Computed values

Within revPBE+D3(BJ), InS (space group Fm-3m, cubic) is found to have a density of states within about 0.2 eV of the Fermi level of 0.483 states/eV per atom and a mean Fermi velocity of 7.803 10⁵ m/s.

InGa2PSb2 (space group I-4m2) (on the lattice of InGa2PAs2) was studied in GGA-PBEsol (remark: doubtful), where its density of states within about 0.2 eV of the Fermi level equals 0.034 states/eV per atom.

Within PBE+D3(BJ), KZn2 (space group Fd-3m) (remark: doubtful) is found to have a density of states within about 0.2 eV of the Fermi level of 0.527 states/eV per atom.

Within WC, Si4GeC3 (space group P-43m) (remark: doubtful) is found to have a density of states within about 0.2 eV of the Fermi level of 0.114 states/eV per atom.

CdHg₂ (space group I4/mmm, tetragonal) was studied in rev-vdW-DF2, where its density of states within about 0.2 eV of the Fermi level equals 0.316 states/eV per atom and its mean Fermi velocity equals 11.24 10⁵ m/s.

In₄Cu₃ (space group I4/mmm, tetragonal) (+1.5% (100) biaxial strain) was studied in GGA-PBEsol, where its density of states within about 0.2 eV of the Fermi level equals 0.367 states/eV per atom, its energy relative to the unstrained cell equals 1.892 meV/atom and its mean in-plane stress, positive in tension equals 1.183 GPa.

Within DFT-LDA, Al₂Ti (space group I4/mmm, tetragonal) is found to have a density of states within about 0.2 eV of the Fermi level of 0.492 states/eV per atom and a mean Fermi velocity of 4.632 10⁵ m/s.

Within RPBE, Sn2Ge2C (space group Cm) (remark: doubtful) is found to have a density of states within about 0.2 eV of the Fermi level of 0.097 states/eV per atom.

Within LAK, IrSr₂O₄ (space group I4/mmm, tetragonal) is found to have a density of states within about 0.2 eV of the Fermi level of 0.503 states/eV per atom.

CeLaH₆ (space group R-3m, rhombohedral) was studied in DFT-LDA, where its density of states within about 0.2 eV of the Fermi level equals 0.944 states/eV per atom, its spin polarisation near the Fermi level equals 98.54 % and its largest spin moment on one atom equals 0.932 μB.

NiPt₃GeSi₃ (space group Pm, monoclinic) (at 16 GPa) was studied in optB88-vdW, where its density of states within about 0.2 eV of the Fermi level equals 0.268 states/eV per atom.

TiRuCN (space group P3m1, trigonal) was studied in GGA-PBEsol, where its density of states within about 0.2 eV of the Fermi level equals 0.529 states/eV per atom.

Within GGA-PBEsol, Pt₃Pd₃Si₂ (space group Pmmm, orthorhombic) is found to have a density of states within about 0.2 eV of the Fermi level of 0.320 states/eV per atom.

AgCo₄Rh (space group P-6, hexagonal) was studied in RPBE, where its density of states within about 0.2 eV of the Fermi level equals 0.866 states/eV per atom, its spin polarisation near the Fermi level equals -68.33 % and its largest spin moment on one atom equals 1.819 μB.

Pt₆FeMn (space group P4/mmm, tetragonal) was studied in GGA-PBEsol, where its density of states within about 0.2 eV of the Fermi level equals 0.828 states/eV per atom, its spin polarisation near the Fermi level equals 0.19 % and its largest spin moment on one atom equals 3.700 μB.

FeLaSi (space group I4₁md, tetragonal) was studied in GGA-PBEsol, where its density of states within about 0.2 eV of the Fermi level equals 1.256 states/eV per atom, its spin polarisation near the Fermi level equals -42.23 % and its largest spin moment on one atom equals 1.700 μB.

GaPt₂ (space group P-62m, hexagonal) was studied in WC, where its density of states within about 0.2 eV of the Fermi level equals 0.481 states/eV per atom.

Within rev-vdW-DF2, V₃WSi₂Ge₂ (space group Pm, monoclinic) (+3% shear, axes [010] and [100]) is found to have a density of states within about 0.2 eV of the Fermi level of 0.634 states/eV per atom.

Within SCAN, TlGaBi2 (space group P4/mmm) (remark: doubtful: the k-mesh, or the interpolation on it, may be too coarse) is found to have a density of states within about 0.2 eV of the Fermi level of 0.424 states/eV per atom and a mean Fermi velocity of 6.647 10⁵ m/s.

Within RPBE, NiSi (space group F-43m) is found to have a density of states within about 0.2 eV of the Fermi level of 0.496 states/eV per atom and a mean Fermi velocity of 8.267 10⁵ m/s.

ordered Si₂.₅Ge₀.₅C₂ (space group I-4m2, tetragonal) ([001] axis strained uniaxially by +0.5%) was studied in SCAN, where its density of states within about 0.2 eV of the Fermi level equals 0.142 states/eV per atom.

SnNi₂Mg₂ (space group P4/mbm, tetragonal) was studied in GGA-PBE, where its density of states within about 0.2 eV of the Fermi level equals 0.605 states/eV per atom.

Within GGA-PBE, CrGeTe₂ (space group Pnnm, orthorhombic) (+0.8% (001) biaxial strain) is found to have a density of states within about 0.2 eV of the Fermi level of 0.260 states/eV per atom, a spin polarisation near the Fermi level of 97.76 %, a largest spin moment on one atom of 3.449 μB, an energy relative to the unstrained cell of 0.595 meV/atom and a mean in-plane stress, positive in tension of 0.595 GPa.

Within r²SCAN, MnCuP (space group P-62m, hexagonal) is found to have a density of states within about 0.2 eV of the Fermi level of 0.483 states/eV per atom, a spin polarisation near the Fermi level of 10.39 % and a largest spin moment on one atom of 2.891 μB.

Within revPBE, AuPt₃ (space group Cmmm, orthorhombic) is found to have a density of states within about 0.2 eV of the Fermi level of 1.147 states/eV per atom.

Within PW91, NiPdIrFe (space group Pmmm, orthorhombic) is found to have a density of states within about 0.2 eV of the Fermi level of 0.874 states/eV per atom, a mean Fermi velocity of 3.397 10⁵ m/s, a spin polarisation near the Fermi level of -6.51 % and a largest spin moment on one atom of 3.096 μB.

PtCd (space group R-3m) was studied in GGA-PBEsol, where its density of states within about 0.2 eV of the Fermi level equals 0.523 states/eV per atom and its mean Fermi velocity equals 7.101 10⁵ m/s.

Within GGA-PBE, GaV₆Si (space group Pm-3, cubic) (biaxially strained by -4.5% in the (001) plane, cell otherwise fixed) is found to have a density of states within about 0.2 eV of the Fermi level of 1.317 states/eV per atom.

zinc-blende FeN was studied in WC, where its density of states within about 0.2 eV of the Fermi level equals 0.638 states/eV per atom and its mean Fermi velocity equals 3.728 10⁵ m/s.

Within r2SCAN+rVV10, CdSnSeTe (space group P-6m2) is found to have a density of states within about 0.2 eV of the Fermi level of 0.176 states/eV per atom.

ordered Hf₀.₂₅Zr₀.₇₅N (space group Pm-3m, cubic) was studied in DFT-LDA, where its density of states within about 0.2 eV of the Fermi level equals 0.310 states/eV per atom, its shear modulus (Hill average) equals 169.4 GPa, its Young's modulus (Hill average) equals 424.8 GPa, its elastic constant C11 equals 637.7 GPa, its elastic constant C12 equals 112.7 GPa and its elastic constant C44 equals 125.4 GPa.

ReSSe (space group P-6m2, hexagonal) was studied in PBE+rVV10L, where its density of states within about 0.2 eV of the Fermi level equals 0.823 states/eV per atom.